{"formula": "A15 trivanadium silicide", "sg": "Pm-3n, no. 223", "case": "Si 2p core electrons, reference: silicon, in space group 227", "xc": "r2SCAN", "core-electron binding energy (CEBE) measured from the Fermi level [eV]": 98.25, "ΔBE [eV]": -0.54, "core-level shift in the initial-state approximation [eV]": -0.40, "final-state contribution to the CLS [eV]": -0.15}
{"formula": "intermetallic Sc₂HfIr₃", "sg": "P4/mmm, no. 123", "case": "Hf 4f core electrons, reference: hafnium, in space group 194", "xc": "r2SCAN", "core-electron binding energy (CEBE) measured from the Fermi level [eV]": 14.88, "ΔBE [eV]": 0.68, "core-level shift in the initial-state approximation [eV]": 0.39, "final-state contribution to the CLS [eV]": 0.30}
{"formula": "intermetallic LaPdIn₂", "sg": "Cmcm, no. 63", "case": "Pd 3d core electrons, reference: palladium, in space group 225", "xc": "r2SCAN", "core-electron binding energy (CEBE) measured from the Fermi level [eV]": 336.47, "ΔBE [eV]": 1.39, "core-level shift in the initial-state approximation [eV]": 0.74, "final-state contribution to the CLS [eV]": 0.65}
{"formula": "Ti₂AlC MAX phase", "sg": "P6₃/mmc, no. 194", "case": "Al 2p3/2 core electrons", "xc": "HSE06", "core-electron binding energy (CEBE) measured from the Fermi level [eV]": 72.08}
{"formula": "molybdenum boride Mo₃B₂", "sg": "P4/mbm, no. 127", "case": "Mo 3d core electrons, reference: molybdenum, in space group 229", "xc": "r2SCAN", "core-electron binding energy (CEBE) measured from the Fermi level [eV]": 227.99, "ΔBE [eV]": 0.09, "core-level shift in the initial-state approximation [eV]": 0.20, "final-state contribution to the CLS [eV]": -0.11}
{"formula": "yttrium copper silicide YCuSi", "sg": "P6₃/mmc, no. 194", "case": "Si 2p core electrons, reference: silicon, in space group 227", "xc": "r2SCAN", "core-electron binding energy (CEBE) measured from the Fermi level [eV]": 98.02, "ΔBE [eV]": -0.77, "core-level shift in the initial-state approximation [eV]": -0.41, "final-state contribution to the CLS [eV]": -0.35}
{"formula": "D03 triiron silicide", "case": "Si 2p core electrons, reference: silicon, in space group 227", "xc": "r2SCAN", "core-electron binding energy (CEBE) measured from the Fermi level [eV]": 99.31, "ΔBE [eV]": 0.52, "core-level shift in the initial-state approximation [eV]": 0.69, "final-state contribution to the CLS [eV]": -0.17}
{"formula": "Rh3Pt3B2", "sg": "Cmcm", "case": "B 1s core level, reference: ZrB2, in space group 191", "xc": "r2SCAN", "core-electron binding energy (CEBE) measured from the Fermi level [eV]": 188.49, "ΔBE [eV]": 0.59, "core-level shift in the initial-state approximation [eV]": 0.80, "final-state contribution to the CLS [eV]": -0.21}